DFT results

SnGe3C4, freestanding sheet; DFT-PBEsol (remark: doubtful: the cell and its end members may not have kept one structure); mixing enthalpy ΔH_mix with respect to GeC and SnC in the same 2D structure: 35.60 meV per atom
SnGeC2, freestanding sheet; DFT-HSE06 (remark: doubtful: it includes the strain energy of another functional's geometry); mixing enthalpy ΔH_mix with respect to GeC and SnC in the same 2D structure: 52.71 meV per atom